| Formula | Symmetry | System | Functional | Remark | Result |
|---|---|---|---|---|---|
| MgO | Fm3̄m, #225 | sodium-lithium pair (Na_Mg–Li_Mg), charge -1, spin 1/2, about Cs symmetry, nucleus: O with 5 Mg at 2.07 to 2.10 Å and 1 Li at 2.14 Å, 3.07 Å from the atom with the most spin, mean of 2 alike | HSE06 hybrid DFT | HSE06, which gave the structure, may spread the hole too far | ¹⁷O HFC principal value Aii (lowest in magnitude) 2.06 MHz; principal component of A(¹⁷O) with the second-largest magnitude 2.09 MHz; oxygen-17 hyperfine interaction tensor eigenvalue farthest from zero -9.07 MHz; core-polarization contribution to the ¹⁷O isotropic hyperfine coupling constant 2.94 MHz |
| inward diffusion of O at the Ni/Si-terminated NiSi(010) surface | - | axes b < a < c, 1.7 O atoms/nm², from its most stable site up to 2.15 Å deep to that 2.15 to 4.3 Å deep | r²SCAN+rVV10 + harmonic transition-state theory on rescaled rev-vdW-DF2 geometries and vibrations | not checked against measurements; rough, as the saddle is mainly a motion of other atoms; the saddle leads to a state with a displaced host atom | decimal logarithm of the rate constant k in reciprocal seconds at 200 °C 6.7; decimal logarithm of the rate constant k in reciprocal seconds at 300 °C 7.8; decimal logarithm of the rate constant k in reciprocal seconds at 400 °C 8.6 |
| alpha-Ga2O3 | R-3c | interstitial F, charge -1, no free-carrier scattering, 1e20 defects/cm³ | r²SCAN + T-matrix and Boltzmann transport | this method missed its lab check on dopants that give free carriers; the defect's scattering is probably a little low | lattice thermal conductivity perpendicular to the c axis at room temperature 14.9 W/m·K; κph(300 K) along c 15.8 W/m·K |
| GaN with dual cation substitution by Be (25%) and Si (25%) in the layered-hexagonal (h-BN-type) phase, layers held planar | - | stress-free, one quasi-random Ga24Be12Si12N48 cell | r²SCAN+rVV10 | - | ECN of N 3.2; mean bond length at N sites 1.803 angstrom |
| regular Hf-O bond near the interface of HfO₂ on Ge(001) | - | 1.8 Å into the amorphous HfO2 from interface 1, the upper (001) face of Ge against HfO2, total charge 0, reaction: among the atoms of Hf-O + HF, a step that breaks O-Hf, O-Hf, O-Hf, O-Hf, Hf-O and O-H and forms O-Hf and O-H | HSE06 hybrid DFT | one path at one site in one model; a more direct path may be much lower; not checked against measurements | transition-state energy relative to the isolated neutral site and gas-phase HF 0.43 eV |
| gas-phase dissociation As(NEt2)2(OH) → As(NEt2)(OH) + NEt2 | - | - | ωB97M-V//ωB97X-D3(BJ) | not checked against measurements | D_0 2.52 eV |
| (OH + H)/Ge(100)-(2×1) (one pair per dimer, all OH on one side of the row) | - | Si atom (in ClH2Si; bonded to 2 H and Cl, and to O of the surface) of the adsorbed product of the step O-H* + SiH2Cl2 → O-SiH2Cl* + HCl, coverage 0.78 per nm² | PBEsol ΔSCF on r²SCAN+rVV10 geometries | its lab check passed, but had no case like this; the product may have lower forms | binding energy Eb of the silicon 2p3/2 level with respect to the vacuum level of the surface without adsorbates (calibrated to one measured line) 106.51 eV |
| amorphous InGaZnO₄ cooled from the melt at 3 K/ps | - | O atom (neighbours Ga at 1.86 Å (which has 4 O), Ga at 1.89 Å (4 O), In at 2.17 Å (4 O); 2.4 Å from the defect) at an O vacancy (charge 0; the missing O was bonded to 2 In and 1 Ga; nearest metals In at 1.4 Å, In at 2.3 Å, Ga at 2.4 Å, In at 3.1 Å and Zn at 3.2 Å) | HSE06 on r²SCAN geometries | such values missed their lab check; a learned potential made the glass | ¹⁷O QCC (C_Q) 4.55 MHz; EFG asymmetry parameter η 0.45 |